| Compound | Symmetry | Case | Method | Strain-induced change in total energy [meV per atom] | avg. in-plane stress (+ = tension) [GPa] |
|---|---|---|---|---|---|
| SbRh3 | No. 221 | +2.4% equibiaxial strain in (001) | PET-OMat-S (machine-learned potential) | 16.21 | 6.858 |